compound	system	theory	remark	stable charge across the gap of Ge [e]
an O vacancy near the interface of GeO2 on Ge(111)	2.3 Å into the amorphous GeO2 from interface 1, at a site bonded to 2 Ge	HISS	one site in one model; shallow levels aren't counted	0.00